Relaxed structures from a DFT study of a Ga vacancy near the interface of pseudomorphic Al0.25Ga0.75N on GaN(0001)

They can include metastable forms and reference structures, such as a clean host or a free molecule. Learned potentials proposed many of the starting structures, and made any amorphous part.

A periodic cell (Al20Ga139N160, charge +4, net moment 1 μB), relaxed in r2SCAN:
319
Lattice="12.7344 0 0 0 11.0283 0 0 0 25.7721" pbc="T T T"
N 3.203 1.847 0.649
N 1.636 4.591 0.606
N 0.017 1.848 0.709
N 6.389 1.845 0.725
N 9.571 1.848 0.662
N 4.798 4.603 0.675
N 7.987 4.605 0.722
N 11.173 4.602 0.708
N 0.02 7.358 0.665
N 3.204 7.367 0.717
N 6.392 7.364 0.673
N 9.573 7.363 0.712
N 1.61 10.118 0.705
N 4.79 10.118 0.709
N 7.98 10.118 0.713
N 11.16 10.117 0.71
Ga 0.029 3.686 1.35
Ga 3.211 3.686 1.334
Ga 1.607 6.441 1.341
Ga 1.594 0.923 1.376
Ga 4.813 0.922 1.379
Ga 7.993 0.926 1.368
Ga 11.144 0.927 1.365
Ga 6.4 3.681 1.374
Ga 9.575 3.672 1.369
Ga 7.979 6.448 1.37
Ga 11.162 6.447 1.367
Ga 4.808 6.454 1.363
Ga 0.011 9.192 1.367
Ga 3.2 9.206 1.382
Ga 6.393 9.195 1.37
Ga 9.567 9.198 1.375
N 1.609 0.927 3.296
N 4.786 0.927 3.301
N 7.977 0.927 3.302
N 11.157 0.927 3.297
N 0.025 3.686 3.28
N 3.199 3.681 3.264
N 6.381 3.685 3.3
N 9.57 3.68 3.3
N 1.605 6.431 3.274
N 4.792 6.438 3.291
N 7.973 6.442 3.303
N 11.159 6.44 3.297
N 0.016 9.194 3.298
N 3.196 9.197 3.307
N 6.38 9.197 3.302
N 9.566 9.197 3.306
Ga 0.012 1.848 3.949
Ga 1.611 4.6 3.947
Ga 4.789 4.601 3.949
Ga 11.161 4.602 3.948
Ga 3.196 7.353 3.946
Ga 3.198 1.849 3.953
Ga 6.385 1.845 3.955
Ga 9.566 1.844 3.96
Ga 7.977 4.604 3.954
Ga 0.016 7.354 3.95
Ga 6.383 7.359 3.958
Ga 9.566 7.359 3.956
Ga 1.604 10.113 3.958
Ga 4.79 10.113 3.96
Ga 7.974 10.116 3.957
Ga 11.157 10.116 3.955
N 0.01 1.845 5.888
N 3.192 1.846 5.89
N 6.375 1.843 5.894
N 9.56 1.842 5.897
N 1.603 4.599 5.885
N 4.781 4.598 5.888
N 7.968 4.599 5.893
N 11.155 4.598 5.889
N 0.012 7.355 5.89
N 3.191 7.355 5.887
N 6.374 7.356 5.896
N 9.561 7.356 5.896
N 1.6 10.115 5.895
N 4.783 10.114 5.896
N 7.967 10.114 5.896
N 11.153 10.114 5.895
Ga 1.599 0.925 6.538
Ga 4.783 0.924 6.539
Ga 7.967 0.923 6.54
Ga 11.152 0.924 6.539
Ga 0.01 3.681 6.539
Ga 3.192 3.682 6.541
Ga 6.375 3.681 6.538
Ga 9.561 3.681 6.538
Ga 1.601 6.436 6.538
Ga 4.782 6.437 6.537
Ga 7.968 6.437 6.538
Ga 11.152 6.436 6.537
Ga 0.008 9.193 6.538
Ga 3.191 9.193 6.539
Ga 6.375 9.194 6.54
Ga 9.559 9.194 6.54
N 1.594 0.923 8.487
N 4.776 0.922 8.486
N 7.96 0.922 8.486
N 11.146 0.923 8.487
N 0.004 3.68 8.489
N 3.185 3.68 8.488
N 6.368 3.68 8.488
N 9.554 3.68 8.486
N 1.595 6.434 8.486
N 4.776 6.435 8.486
N 7.961 6.436 8.485
N 11.146 6.435 8.487
N 0.002 9.191 8.486
N 3.186 9.191 8.489
N 6.369 9.193 8.487
N 9.553 9.193 8.489
Ga 0.002 1.84 9.123
Ga 3.186 1.841 9.122
Ga 6.369 1.84 9.121
Ga 9.552 1.841 9.118
Ga 1.595 4.598 9.126
Ga 4.776 4.598 9.124
Ga 7.962 4.599 9.12
Ga 11.143 4.598 9.123
Ga 0.003 7.353 9.12
Ga 3.185 7.352 9.123
Ga 6.369 7.354 9.118
Ga 9.552 7.353 9.12
Ga 1.592 10.112 9.119
Ga 4.779 10.112 9.121
Ga 7.959 10.113 9.122
Ga 11.145 10.112 9.12
N 3.18 1.841 11.08
N 6.363 1.837 11.078
N 9.545 1.839 11.073
N 12.73 1.838 11.084
N 1.59 4.597 11.089
N 4.767 4.596 11.084
N 7.956 4.598 11.078
N 11.136 4.596 11.084
N 3.179 7.349 11.084
N 9.545 7.35 11.079
N 6.364 7.352 11.074
N 12.732 7.351 11.078
N 1.586 10.111 11.077
N 4.775 10.111 11.079
N 7.952 10.112 11.079
N 11.14 10.111 11.077
Ga 1.588 0.919 11.702
Ga 4.773 0.92 11.705
Ga 7.955 0.92 11.705
Ga 11.132 0.92 11.702
Ga 3.179 3.675 11.711
Ga 6.364 3.676 11.693
Ga 9.542 3.674 11.705
Ga 12.728 3.678 11.699
Ga 1.586 6.435 11.71
Ga 4.775 6.436 11.704
Ga 7.952 6.434 11.707
Ga 11.137 6.435 11.703
Ga 3.18 9.192 11.691
Ga 6.364 9.188 11.706
Ga 9.545 9.191 11.693
Ga 12.729 9.191 11.701
N 3.176 9.19 13.65
N 9.538 9.189 13.649
N 1.612 0.933 13.674
N 4.739 0.936 13.676
N 7.977 0.937 13.676
N 11.096 0.935 13.672
N 3.171 3.641 13.697
N 9.534 3.64 13.676
N 6.357 3.675 13.651
N 12.723 3.677 13.67
N 1.553 6.448 13.697
N 7.916 6.448 13.679
N 4.799 6.45 13.677
N 11.16 6.451 13.674
N 6.359 9.151 13.676
N 12.723 9.155 13.671
Al 3.175 1.826 14.251
Ga 6.359 1.841 14.274
Al 9.536 1.837 14.26
Ga 12.718 1.826 14.257
Ga 1.579 4.593 14.272
Ga 4.775 4.599 14.263
Ga 7.944 4.594 14.278
Ga 11.118 4.598 14.262
Ga 3.185 7.357 14.263
Al 6.359 7.352 14.266
Ga 9.536 7.353 14.268
Al 12.715 7.356 14.251
Ga 1.581 10.103 14.262
Ga 4.771 10.107 14.266
Ga 7.948 10.11 14.27
Ga 11.128 10.107 14.265
N 3.171 1.819 16.164
N 9.53 1.838 16.168
N 12.711 1.858 16.233
N 4.798 4.58 16.248
N 11.138 4.579 16.24
N 6.35 7.346 16.179
N 3.185 7.393 16.249
N 9.532 7.385 16.241
N 12.708 7.357 16.164
N 1.608 10.082 16.237
N 4.737 10.088 16.239
N 7.974 10.092 16.243
N 11.093 10.087 16.239
N 6.353 1.883 16.253
N 1.543 4.574 16.319
N 7.9 4.574 16.258
Ga 1.572 0.907 16.801
Ga 4.772 0.909 16.813
Ga 7.947 0.919 16.826
Ga 11.106 0.912 16.815
Ga 3.209 3.639 16.759
Al 12.67 3.649 16.773
Al 6.347 3.678 16.848
Ga 9.517 3.665 16.824
Ga 4.775 6.432 16.835
Ga 7.941 6.434 16.828
Ga 11.121 6.437 16.818
Ga 1.573 6.488 16.764
Al 3.177 9.201 16.818
Ga 6.358 9.181 16.824
Al 9.531 9.187 16.819
Ga 12.713 9.192 16.817
N 12.681 3.658 18.723
N 3.173 9.197 18.729
N 9.532 9.185 18.724
N 1.594 0.928 18.777
N 4.734 0.935 18.786
N 7.967 0.941 18.803
N 11.083 0.934 18.793
N 3.163 3.617 18.81
N 9.513 3.638 18.805
N 6.303 3.691 18.783
N 4.786 6.43 18.841
N 7.911 6.449 18.803
N 11.159 6.449 18.798
N 1.551 6.468 18.806
N 6.354 9.144 18.799
N 12.719 9.146 18.796
Ga 1.563 4.591 18.904
Al 3.161 1.806 19.329
Ga 6.35 1.841 19.393
Al 9.525 1.836 19.383
Ga 12.708 1.813 19.355
Ga 4.709 4.585 19.42
Ga 7.918 4.599 19.391
Ga 11.097 4.601 19.365
Ga 3.186 7.379 19.367
Al 6.363 7.35 19.386
Ga 9.53 7.36 19.385
Al 12.705 7.353 19.369
Ga 1.577 10.1 19.372
Ga 4.772 10.108 19.375
Ga 7.951 10.106 19.381
Ga 11.113 10.099 19.365
N 3.176 1.598 21.21
N 9.538 1.845 21.287
N 12.714 1.844 21.333
N 11.134 4.585 21.341
N 12.721 7.34 21.276
N 3.208 7.442 21.349
N 6.372 7.352 21.287
N 11.089 10.075 21.339
N 6.36 1.893 21.369
N 7.861 4.588 21.365
N 9.547 7.383 21.357
N 1.607 10.083 21.354
N 4.766 10.101 21.351
N 7.995 10.095 21.351
N 4.641 4.536 21.564
Ga 1.557 0.906 21.969
Ga 4.815 0.917 21.972
Ga 7.962 0.916 21.97
Ga 11.077 0.872 21.96
Al 6.378 3.643 22.038
Ga 9.466 3.666 21.963
Ga 7.958 6.442 21.98
Ga 11.124 6.441 21.98
Ga 4.804 6.575 22.022
Ga 6.393 9.201 21.964
Al 9.536 9.18 21.964
Ga 12.697 9.223 21.96
Al 3.205 9.269 21.962
Al 12.375 3.47 22.063
Ga 1.598 6.811 22.06
N 3.413 4.273 22.183
N 3.366 4.082 23.445
N 0.029 3.678 23.827
N 1.626 0.941 23.909
N 4.78 0.945 23.916
N 8.013 0.95 23.92
N 11.126 0.951 23.909
N 9.586 3.643 23.91
N 6.437 3.672 23.896
N 1.567 6.505 23.912
N 4.855 6.528 23.935
N 7.948 6.46 23.927
N 11.191 6.46 23.919
N 3.198 9.213 23.852
N 6.401 9.17 23.915
N 9.565 9.199 23.854
N 12.732 9.157 23.908
Ga 1.563 4.653 24.456
Ga 7.993 10.125 24.55
Al 3.206 1.537 24.627
Ga 0.005 1.822 24.57
Ga 6.413 1.843 24.577
Al 9.566 1.846 24.552
Ga 8.017 4.613 24.568
Ga 11.138 4.626 24.564
Ga 4.957 4.688 24.55
Ga 3.228 7.401 24.581
Al 6.43 7.395 24.57
Ga 9.563 7.377 24.551
Al 12.706 7.381 24.57
Ga 1.585 10.07 24.55
Ga 4.819 10.078 24.553
Ga 11.135 10.116 24.551

A periodic cell (Al20Ga139N160, charge +2, net moment 1 μB), relaxed in r2SCAN:
319
Lattice="12.7344 0 0 0 11.0283 0 0 0 25.7721" pbc="T T T"
N 3.188 1.814 0.621
N 1.622 4.552 0.614
N 0.013 7.32 0.644
N 0.004 1.818 0.708
N 6.376 1.819 0.718
N 9.559 1.819 0.665
N 4.778 4.567 0.667
N 7.966 4.576 0.702
N 11.157 4.574 0.701
N 3.186 7.329 0.691
N 6.372 7.331 0.655
N 9.559 7.335 0.702
N 1.598 10.078 0.715
N 4.777 10.08 0.717
N 7.967 10.09 0.709
N 11.15 10.085 0.707
Ga 1.597 0.894 1.341
Ga 4.781 0.896 1.343
Ga 3.189 3.635 1.319
Ga 9.561 3.648 1.347
Ga 0.013 3.655 1.335
Ga 1.597 6.403 1.319
Ga 4.784 6.431 1.342
Ga 7.963 6.42 1.343
Ga 11.153 6.418 1.341
Ga 0.002 9.154 1.347
Ga 7.977 0.899 1.353
Ga 11.138 0.898 1.35
Ga 6.389 3.646 1.361
Ga 3.187 9.165 1.363
Ga 6.378 9.165 1.351
Ga 9.556 9.171 1.357
N 1.601 0.904 3.282
N 4.776 0.905 3.285
N 7.966 0.906 3.295
N 11.147 0.905 3.292
N 0.014 3.664 3.275
N 3.191 3.657 3.26
N 6.37 3.664 3.293
N 9.558 3.66 3.29
N 1.596 6.408 3.265
N 4.782 6.415 3.279
N 7.963 6.42 3.288
N 11.15 6.42 3.284
N 0.005 9.168 3.29
N 3.188 9.17 3.299
N 6.373 9.173 3.294
N 9.556 9.176 3.298
Ga 0.007 1.825 3.932
Ga 3.189 1.823 3.937
Ga 6.371 1.822 3.938
Ga 9.557 1.825 3.945
Ga 1.601 4.578 3.931
Ga 4.778 4.58 3.934
Ga 7.967 4.584 3.938
Ga 11.152 4.582 3.932
Ga 0.008 7.332 3.936
Ga 3.185 7.331 3.933
Ga 6.373 7.337 3.941
Ga 9.557 7.338 3.938
Ga 1.595 10.093 3.937
Ga 4.78 10.094 3.938
Ga 7.965 10.095 3.942
Ga 11.149 10.094 3.94
N 0.005 1.832 5.879
N 3.187 1.833 5.881
N 6.369 1.831 5.884
N 9.555 1.831 5.889
N 1.598 4.587 5.877
N 4.776 4.587 5.879
N 7.963 4.588 5.884
N 11.149 4.587 5.88
N 0.007 7.342 5.882
N 3.186 7.342 5.88
N 6.369 7.343 5.886
N 9.555 7.344 5.885
N 1.595 10.103 5.883
N 4.778 10.103 5.885
N 7.962 10.102 5.888
N 11.147 10.102 5.887
Ga 1.594 0.913 6.527
Ga 4.778 0.913 6.529
Ga 7.962 0.913 6.53
Ga 11.148 0.913 6.529
Ga 0.005 3.669 6.527
Ga 3.187 3.669 6.53
Ga 6.37 3.67 6.528
Ga 9.556 3.671 6.528
Ga 1.596 6.424 6.529
Ga 4.777 6.425 6.528
Ga 7.963 6.427 6.529
Ga 11.147 6.425 6.527
Ga 0.004 9.182 6.528
Ga 3.186 9.183 6.527
Ga 6.37 9.184 6.529
Ga 9.555 9.183 6.531
N 1.593 0.92 8.478
N 4.775 0.92 8.479
N 7.959 0.92 8.48
N 11.145 0.92 8.479
N 0.003 3.677 8.48
N 3.184 3.677 8.479
N 6.367 3.677 8.48
N 9.553 3.678 8.479
N 1.594 6.433 8.479
N 4.775 6.433 8.479
N 7.96 6.434 8.479
N 11.145 6.433 8.478
N 0.002 9.19 8.479
N 3.184 9.19 8.48
N 6.367 9.191 8.479
N 9.552 9.191 8.483
Ga 0.002 1.838 9.12
Ga 3.184 1.839 9.118
Ga 6.367 1.838 9.119
Ga 9.552 1.839 9.117
Ga 1.594 4.597 9.121
Ga 4.775 4.597 9.12
Ga 7.961 4.597 9.118
Ga 11.144 4.597 9.119
Ga 0.002 7.353 9.117
Ga 3.184 7.353 9.12
Ga 6.368 7.354 9.116
Ga 9.552 7.352 9.118
Ga 1.592 10.112 9.119
Ga 4.777 10.112 9.119
Ga 7.958 10.112 9.119
Ga 11.146 10.112 9.119
N 0 1.845 11.078
N 3.182 1.848 11.072
N 6.365 1.844 11.075
N 9.55 1.846 11.071
N 1.593 4.605 11.079
N 4.771 4.605 11.076
N 7.959 4.604 11.074
N 11.141 4.604 11.076
N 0 7.362 11.072
N 3.182 7.36 11.078
N 6.365 7.362 11.069
N 9.55 7.358 11.074
N 1.589 10.121 11.076
N 4.776 10.121 11.075
N 7.955 10.12 11.075
N 11.145 10.12 11.076
Ga 1.593 0.93 11.714
Ga 4.772 0.93 11.713
Ga 7.958 0.929 11.711
Ga 11.14 0.93 11.712
Ga -0.001 3.685 11.703
Ga 3.183 3.683 11.713
Ga 6.366 3.684 11.701
Ga 9.549 3.683 11.709
Ga 1.589 6.444 11.712
Ga 4.776 6.444 11.71
Ga 7.955 6.443 11.708
Ga 11.142 6.443 11.709
Ga 0 9.2 11.711
Ga 3.183 9.203 11.703
Ga 6.364 9.199 11.711
Ga 9.549 9.2 11.697
N 9.546 9.207 13.649
N 1.621 0.956 13.682
N 4.738 0.956 13.679
N 7.984 0.954 13.676
N 11.11 0.954 13.678
N 3.179 3.657 13.681
N 6.362 3.69 13.653
N 9.547 3.656 13.674
N 12.732 3.691 13.66
N 1.558 6.467 13.68
N 4.803 6.468 13.674
N 7.923 6.467 13.671
N 11.17 6.467 13.674
N -0.001 9.174 13.677
N 3.181 9.212 13.657
N 6.36 9.174 13.676
Al 3.181 1.857 14.28
Ga 6.361 1.853 14.29
Al 9.545 1.854 14.271
Ga 12.733 1.852 14.289
Ga 1.589 4.612 14.284
Ga 4.774 4.613 14.283
Ga 7.954 4.612 14.28
Ga 11.137 4.611 14.28
Ga 3.185 7.374 14.278
Al 6.364 7.372 14.27
Ga 9.544 7.369 14.279
Al 12.729 7.372 14.266
Ga 1.59 10.131 14.29
Ga 4.773 10.133 14.292
Ga 7.954 10.126 14.283
Ga 11.137 10.125 14.28
N 3.179 1.869 16.189
N 9.543 1.858 16.171
N 4.801 4.602 16.248
N 7.921 4.599 16.242
N 11.168 4.597 16.249
N 3.182 7.419 16.245
N 6.363 7.379 16.168
N 9.544 7.408 16.242
N 12.726 7.38 16.17
N 7.984 10.113 16.245
N 11.105 10.112 16.245
N 0.001 1.893 16.265
N 6.354 1.892 16.258
N 1.557 4.603 16.265
N 1.619 10.126 16.261
N 4.739 10.129 16.262
Ga 7.955 0.942 16.842
Ga 11.126 0.941 16.836
Ga 3.191 3.699 16.84
Al 6.362 3.698 16.842
Ga 9.538 3.689 16.835
Al 12.723 3.696 16.825
Ga 1.583 6.478 16.806
Ga 4.782 6.462 16.839
Ga 7.945 6.457 16.838
Ga 11.137 6.46 16.83
Al 3.183 9.222 16.84
Ga 6.362 9.209 16.843
Al 9.542 9.21 16.834
Ga 12.728 9.214 16.835
Ga 1.605 0.954 16.866
Ga 4.756 0.957 16.874
N 6.361 3.695 18.729
N 3.18 9.226 18.739
N 9.543 9.211 18.732
N 7.981 0.96 18.807
N 11.104 0.959 18.805
N 3.171 3.7 18.843
N 9.544 3.657 18.8
N 12.726 3.7 18.754
N 1.554 6.504 18.8
N 4.805 6.488 18.791
N 7.916 6.474 18.802
N 11.168 6.476 18.797
N 6.354 9.19 18.808
N 12.733 9.185 18.804
N 1.644 0.988 18.863
N 4.7 1 18.872
Ga 1.578 4.651 19.261
Ga 6.365 1.878 19.41
Al 9.54 1.857 19.394
Ga 12.722 1.853 19.392
Ga 7.94 4.612 19.398
Ga 11.121 4.622 19.383
Ga 3.203 7.394 19.381
Al 6.361 7.383 19.401
Ga 9.536 7.379 19.394
Al 12.713 7.386 19.381
Ga 1.598 10.132 19.396
Ga 4.763 10.146 19.409
Ga 7.958 10.13 19.401
Ga 11.125 10.124 19.391
Al 3.167 1.942 19.476
Ga 4.798 4.636 19.46
N 9.55 1.845 21.29
N 4.92 4.641 21.337
N 11.166 4.59 21.348
N 3.188 7.404 21.348
N 6.369 7.395 21.292
N 12.718 7.363 21.276
N 6.368 1.888 21.376
N 12.729 1.871 21.362
N 7.95 4.584 21.362
N 9.548 7.396 21.358
N 1.629 10.102 21.366
N 4.727 10.134 21.376
N 7.994 10.107 21.364
N 11.106 10.09 21.358
N 3.154 2.012 21.523
Al 6.361 3.703 21.94
Ga 4.793 6.408 21.928
Ga 1.585 6.534 21.933
Ga 1.522 0.876 22.023
Ga 4.823 0.935 22.029
Ga 7.966 0.929 21.969
Ga 11.1 0.903 21.969
Al 12.584 3.602 21.994
Ga 9.528 3.668 21.962
Ga 7.94 6.445 21.951
Ga 11.13 6.447 21.962
Al 3.193 9.205 21.973
Ga 6.372 9.203 21.962
Al 9.541 9.19 21.964
Ga 12.72 9.195 21.966
N 2.889 3.245 22.203
N 2.985 3.28 23.497
N 12.725 3.644 23.838
N 1.587 0.854 23.945
N 8.002 0.929 23.925
N 11.107 0.917 23.921
N 6.384 3.642 23.852
N 9.563 3.614 23.918
N 1.571 6.41 23.867
N 7.929 6.436 23.916
N 11.175 6.43 23.912
N 4.819 6.457 23.906
N 6.383 9.14 23.919
N 12.728 9.108 23.914
N 3.187 9.162 23.862
N 9.553 9.176 23.857
N 4.781 0.879 23.956
Ga 1.563 4.569 24.447
Al 3.187 1.647 24.53
Al 9.555 1.818 24.547
Ga 7.996 4.585 24.531
Ga 11.132 4.587 24.539
Ga 3.196 7.336 24.527
Ga 9.551 7.347 24.529
Al 12.721 7.319 24.529
Al 6.398 7.362 24.534
Ga 7.974 10.098 24.536
Ga 11.136 10.08 24.537
Ga 6.39 1.814 24.557
Ga 12.72 1.797 24.553
Ga 5.002 4.697 24.558
Ga 1.581 10.029 24.554
Ga 4.793 10.049 24.552

A periodic cell (Al20Ga139N160, charge +1), relaxed in r2SCAN:
319
Lattice="12.7344 0 0 0 11.0283 0 0 0 25.7721" pbc="T T T"
N 3.18 1.841 0.683
N 6.367 1.841 0.714
N 9.551 1.838 0.666
N 12.733 1.841 0.719
N 1.598 4.593 0.721
N 4.769 4.593 0.718
N 7.955 4.594 0.708
N 11.149 4.593 0.715
N 0.004 7.349 0.673
N 3.183 7.36 0.719
N 6.365 7.353 0.667
N 9.552 7.353 0.713
N 1.592 10.111 0.714
N 4.772 10.114 0.711
N 7.961 10.11 0.712
N 11.143 10.107 0.714
Ga 7.964 0.923 1.343
Ga 11.132 0.921 1.347
Ga 9.548 3.67 1.341
Ga 4.782 6.439 1.346
Ga 7.952 6.436 1.342
Ga 11.146 6.436 1.349
Ga -0.001 9.184 1.349
Ga 6.368 9.185 1.341
Ga 1.587 0.919 1.359
Ga 4.781 0.921 1.354
Ga 0.003 3.678 1.358
Ga 3.187 3.675 1.368
Ga 6.366 3.677 1.351
Ga 1.59 6.437 1.35
Ga 3.185 9.197 1.361
Ga 9.549 9.19 1.355
N 1.593 0.92 3.302
N 4.773 0.921 3.3
N 7.961 0.921 3.294
N 11.141 0.92 3.296
N 0.002 3.677 3.304
N 3.184 3.673 3.309
N 6.366 3.678 3.3
N 9.551 3.675 3.292
N 1.591 6.434 3.298
N 4.777 6.435 3.296
N 7.957 6.435 3.293
N 11.145 6.434 3.297
N 0 9.188 3.297
N 3.183 9.192 3.305
N 6.366 9.189 3.293
N 9.551 9.191 3.302
Ga 3.184 1.837 3.949
Ga 6.369 1.84 3.938
Ga 9.55 1.839 3.94
Ga 12.732 1.839 3.942
Ga 1.592 4.596 3.944
Ga 4.778 4.597 3.942
Ga 7.96 4.597 3.935
Ga 11.141 4.596 3.938
Ga 0 7.352 3.943
Ga 3.185 7.352 3.94
Ga 6.368 7.353 3.939
Ga 9.55 7.352 3.937
Ga 1.59 10.108 3.943
Ga 4.778 10.109 3.94
Ga 7.958 10.111 3.936
Ga 11.142 10.11 3.939
N 0 1.839 5.891
N 3.184 1.838 5.896
N 6.368 1.839 5.889
N 9.551 1.839 5.89
N 1.592 4.596 5.894
N 4.776 4.596 5.892
N 7.96 4.596 5.887
N 11.143 4.596 5.889
N 0 7.352 5.892
N 3.184 7.353 5.89
N 6.368 7.353 5.89
N 9.551 7.352 5.888
N 1.591 10.11 5.892
N 4.776 10.11 5.89
N 7.959 10.11 5.887
N 11.143 10.11 5.889
Ga 1.591 0.919 6.532
Ga 4.777 0.919 6.53
Ga 7.959 0.919 6.527
Ga 11.142 0.919 6.529
Ga -0.001 3.677 6.531
Ga 3.184 3.678 6.531
Ga 6.368 3.677 6.529
Ga 9.551 3.677 6.528
Ga 1.592 6.434 6.531
Ga 4.776 6.434 6.529
Ga 7.96 6.433 6.527
Ga 11.142 6.433 6.529
Ga -0.001 9.191 6.53
Ga 3.184 9.191 6.53
Ga 6.368 9.191 6.528
Ga 9.55 9.191 6.527
N 1.591 0.92 8.483
N 4.776 0.919 8.481
N 7.959 0.919 8.479
N 11.143 0.919 8.481
N 0 3.677 8.485
N 3.184 3.677 8.483
N 6.368 3.677 8.483
N 9.551 3.677 8.48
N 1.592 6.434 8.483
N 4.775 6.434 8.482
N 7.96 6.434 8.479
N 11.143 6.433 8.482
N -0.001 9.19 8.482
N 3.184 9.191 8.484
N 6.368 9.191 8.48
N 9.551 9.191 8.482
Ga -0.001 1.838 9.119
Ga 3.184 1.839 9.116
Ga 6.369 1.837 9.117
Ga 9.551 1.839 9.115
Ga 1.593 4.596 9.12
Ga 4.775 4.596 9.118
Ga 7.961 4.597 9.117
Ga 11.141 4.596 9.119
Ga 0 7.352 9.117
Ga 3.184 7.352 9.119
Ga 6.368 7.353 9.115
Ga 9.551 7.352 9.117
Ga 1.59 10.11 9.118
Ga 4.777 10.11 9.117
Ga 7.959 10.111 9.117
Ga 11.143 10.11 9.118
N -0.001 1.837 11.076
N 3.184 1.839 11.069
N 6.369 1.836 11.071
N 9.551 1.839 11.068
N 1.594 4.597 11.077
N 4.774 4.597 11.074
N 7.963 4.598 11.072
N 11.141 4.597 11.076
N 0 7.352 11.071
N 3.183 7.35 11.075
N 6.369 7.353 11.067
N 9.551 7.35 11.073
N 1.589 10.111 11.073
N 4.779 10.11 11.072
N 7.958 10.111 11.072
N 11.145 10.111 11.074
Ga 1.593 0.92 11.707
Ga 4.776 0.92 11.706
Ga 7.961 0.92 11.709
Ga 11.139 0.92 11.709
Ga -0.001 3.677 11.7
Ga 3.184 3.675 11.709
Ga 6.369 3.676 11.695
Ga 9.55 3.674 11.709
Ga 1.59 6.435 11.711
Ga 4.779 6.436 11.707
Ga 7.958 6.435 11.709
Ga 11.143 6.435 11.71
Ga -0.001 9.189 11.709
Ga 3.184 9.192 11.696
Ga 6.368 9.189 11.709
Ga 9.55 9.191 11.699
N 6.37 3.676 13.643
N 3.184 9.193 13.645
N 9.55 9.19 13.649
N 1.621 0.936 13.668
N 4.747 0.937 13.666
N 7.991 0.937 13.67
N 11.109 0.936 13.671
N 3.184 3.642 13.674
N 9.55 3.64 13.671
N 0 3.677 13.653
N 1.561 6.451 13.678
N 4.809 6.455 13.668
N 7.929 6.451 13.67
N 11.172 6.452 13.674
N 6.369 9.156 13.669
N 12.733 9.155 13.671
Al 3.185 1.833 14.261
Ga 6.369 1.839 14.28
Al 9.549 1.838 14.272
Ga 12.732 1.834 14.277
Ga 1.592 4.595 14.281
Ga 4.782 4.599 14.272
Ga 7.959 4.596 14.283
Ga 11.138 4.596 14.281
Ga 3.188 7.357 14.276
Al 6.37 7.355 14.27
Ga 9.549 7.353 14.285
Al 12.731 7.354 14.268
Ga 1.592 10.108 14.28
Ga 4.778 10.11 14.281
Ga 7.959 10.111 14.284
Ga 11.14 10.108 14.283
N 3.185 1.829 16.155
N 9.549 1.84 16.169
N 6.369 1.876 16.237
N 12.73 1.869 16.238
N 4.816 4.583 16.229
N 7.93 4.58 16.242
N 11.169 4.578 16.245
N 3.187 7.395 16.24
N 6.371 7.355 16.165
N 9.55 7.387 16.246
N 12.73 7.355 16.17
N 1.622 10.09 16.24
N 4.747 10.092 16.239
N 7.99 10.093 16.243
N 11.11 10.09 16.245
N 1.562 4.576 16.261
Ga 1.598 0.92 16.834
Ga 4.776 0.921 16.839
Ga 7.961 0.923 16.845
Ga 11.13 0.92 16.84
Ga 3.214 3.655 16.801
Al 6.371 3.677 16.838
Ga 9.544 3.669 16.845
Al 12.719 3.665 16.813
Ga 4.788 6.44 16.839
Ga 7.951 6.437 16.847
Ga 11.143 6.438 16.842
Ga 1.59 6.457 16.808
Ga -0.001 9.189 16.843
Al 3.187 9.199 16.838
Ga 6.368 9.185 16.845
Al 9.547 9.19 16.84
N 6.366 3.678 18.726
N 12.731 3.669 18.736
N 3.184 9.2 18.734
N 9.548 9.188 18.736
N 1.618 0.938 18.787
N 4.745 0.945 18.792
N 7.99 0.941 18.805
N 11.106 0.936 18.804
N 3.206 3.627 18.771
N 9.552 3.64 18.81
N 11.178 6.449 18.809
N 1.567 6.454 18.809
N 4.808 6.461 18.79
N 7.924 6.451 18.808
N 0.002 9.146 18.807
N 6.366 9.157 18.804
Ga 1.619 4.578 19.135
Ga 0 1.822 19.395
Al 3.184 1.833 19.413
Al 9.546 1.837 19.406
Ga 6.363 1.852 19.407
Ga 4.786 4.599 19.433
Ga 7.941 4.59 19.414
Ga 11.139 4.595 19.401
Ga 3.207 7.373 19.39
Al 6.366 7.358 19.409
Ga 9.544 7.358 19.407
Al 12.731 7.35 19.396
Ga 1.599 10.112 19.407
Ga 4.775 10.122 19.41
Ga 7.961 10.11 19.407
Ga 11.132 10.1 19.398
N 3.149 1.763 21.258
N 9.55 1.838 21.299
N 4.864 4.65 21.329
N 0.003 7.331 21.295
N 6.373 7.378 21.3
N 6.362 1.888 21.366
N 12.724 1.853 21.36
N 1.758 4.413 21.385
N 7.926 4.574 21.377
N 11.199 4.572 21.368
N 3.202 7.42 21.357
N 9.557 7.383 21.369
N 1.611 10.077 21.371
N 4.755 10.115 21.37
N 7.997 10.099 21.368
N 11.103 10.078 21.362
N 2.695 3.916 21.919
Ga 1.616 0.926 21.966
Ga 7.948 0.931 21.97
Ga 11.112 0.899 21.973
Ga 4.737 0.983 21.956
Al 12.607 3.567 22.033
Al 6.317 3.688 21.969
Ga 9.527 3.663 21.976
Ga 4.796 6.427 21.97
Ga 7.942 6.438 21.968
Ga 11.139 6.432 21.986
Al 3.205 9.236 21.968
Ga 6.369 9.2 21.971
Al 9.54 9.185 21.973
Ga 12.721 9.204 21.975
Ga 1.612 6.678 22.052
N 1.625 0.949 23.931
N 7.987 0.948 23.928
N 11.112 0.94 23.928
N 4.728 0.967 23.928
N 9.557 3.641 23.93
N 0.058 3.683 23.871
N 6.316 3.685 23.872
N 1.575 6.433 23.934
N 11.182 6.45 23.932
N 4.799 6.453 23.93
N 7.92 6.455 23.927
N 0.003 9.136 23.929
N 3.183 9.199 23.862
N 6.363 9.157 23.931
N 9.55 9.19 23.866
Al 9.547 1.839 24.545
Ga 6.363 1.855 24.538
Ga 1.738 4.537 24.542
Ga 4.697 4.586 24.528
Ga 7.934 4.598 24.532
Ga 11.16 4.599 24.549
Al 6.365 7.352 24.543
Ga 9.544 7.356 24.538
Ga 1.593 10.099 24.541
Ga 4.776 10.115 24.534
Ga 7.961 10.113 24.535
Ga 11.135 10.102 24.541
Ga 0.001 1.834 24.553
Al 3.176 1.77 24.588
Al 12.729 7.339 24.563
Ga 3.207 7.374 24.554
